DFT results

Formula  Space group  Case  expt.  Theory  Remark  Result
VReS4  -  isolated sheet, uniaxial strain ε_xx = +3%, x ∥ shortest lattice vector  -  r²SCAN  -  calculated band-gap energy 0.93 eV
ordered AlSe0.5S0.5  -  isolated sheet  -  GGA-PBEsol  doubtful  IP 6.03 eV
bcc Fe  Im-3m  -  saturation moment per atom 2.218 μB  DFT-LDA  -  total magnetic moment per atom 2.03 Bohr magnetons per atom
VCoSi  F-43m  -2% biaxial strain in the (001) plane  -  GW (G0W0@PBEsol)  -  calculated minimum direct band gap 1.615 eV
PtTe2  P-3m1  -  -  PBE+D3(BJ)  without LO-TO splitting  top zone-centre optical mode 170 cm⁻¹
HfZrS2Se2  Pm  -  -  DFT-LDA  -  average volume per atom 21.9 Å^3/atom
LiCuZr4S8  F-43m  -  -  GFN1-xTB (tight binding)  -  N(E) within ~0.4 eV of E_F 0.826 states/eV per atom; VRH shear modulus G 21.37 GPa; aggregate Young's modulus Y (VRH) 58.23 GPa; elastic tensor component C11 92.95 GPa; elastic tensor component C12 59.42 GPa; elastic tensor component C44 25.13 GPa
Cd3S2Se  P31m  -  -  PET-OMat-S (machine-learned potential)  -  average volume per atom 27.4 Å^3/atom
TiIr3O8  Cmmm  uniaxially strained by +2% along [001]  -  SevenNet-0 (machine-learned potential)  -  E(ε) − E(0) 2.756 meV atom⁻¹; applied uniaxial stress (σ > 0 for tension) 4.110 GPa
HfSSe  Pm  -0.5% (001) biaxial strain  -  PBE0@PBE  -  calculated minimum direct band gap 1.776 eV
Ge3As4  P63/m  -  -  DFT-LDA  -  average volume per atom 25.5 Å^3/atom
ordered Hf0.5Zr0.5O2  Pmmn  -0.8% (001) biaxial strain  -  DFT-LDA  -  calculated minimum direct band gap 4.221 eV